antimony(III) iodide, nanosheet, both in-plane lattice constants changed by +1.6%
functional: r²SCAN
mean nearest-neighbour distance: 3.048 Å
separation of the outermost nuclei along the surface normal: 3.519 Å
shortest bond length from Sb to its first coordination sphere: 3.048 Å
longest Sb–neighbour distance in the first coordination sphere: 3.048 Å

tetragonal hafnium(IV) oxide, ε_[001] = -2%, uniaxial
functional: HSE06@PBE
theoretical electronic band gap: 6.32 eV
expt.: unstrained HfO2 (amorphous): band gap 5.7 eV (electron energy loss spectroscopy)

BaSrZrSnO6 (space group F-43m)
functional: DFT-LDA
remark: doubtful: it includes the strain energy of another functional's geometry
ΔHf: -3.18 eV atom⁻¹

Ni3Fe (space group No. 166), ε_[0001] = -3.6%, uniaxial
functional: GGA-PBEsol
unit-cell edge length a: 2.482 Å
unit-cell parameter c: 23.31 Å
crystal density: 9.287 g/cm³
mean nearest-neighbour distance: 2.414 Å
shortest bond length from Fe to its first coordination sphere: 2.413 Å
longest Fe–neighbour distance in the first coordination sphere: 2.482 Å

Fe4Co3Ni (space group No. 65)
functional: GGA-PBE
density of states within about 0.2 eV of the Fermi energy: 0.997 states/eV per atom
spin polarisation near the Fermi level: -69.00 %
largest local spin magnetic moment μ_spin: 2.782 μ_B

LiCuBr2 (space group No. 115), (001) in-plane biaxial strain of +0.75%
functional: B3PW91
theoretical minimum direct band gap: 2.990 eV

PdNi3 (space group Cmmm), -1% uniaxial strain along [001]
functional: MEAM (force field)
volume per atom: 12.1 Å^3/atom

AlBNP (space group No. 160)
functional: GGA-PBEsol
volume per atom: 11.4 Å^3/atom

Ga2AsBi (space group No. 115), under 0.5 GPa
functional: DFT-LDA
theoretical electronic band gap: 0.00 eV

MgCd5S3Te3 (space group Pm), +3.6% biaxial strain in the (001) plane
functional: r2SCANh
theoretical minimum direct band gap: 1.554 eV

Hf4PtSi3 (space group No. 6), (001) in-plane biaxial strain of +4.5%, no out-of-plane cell relaxation
functional: GGA-PBEsol
density of states within about 0.2 eV of the Fermi energy: 0.626 states/eV per atom

2H-copper aluminum dioxide (space group No. 194), (0001) in-plane biaxial strain of -2%
functional: HSE
theoretical minimum direct band gap: 3.872 eV